First-principles data

DFT-PBEsol gives BaCaBeSb2 [Cmc21] (-0.8% biaxial strain in the (100) plane) (remark: without LO-TO splitting) a top optical phonon of 371 cm⁻¹.
DFT-PBEsol predicts that Hf2Ge [I4/mcm] has an energy of formation of -0.7 eV per atom.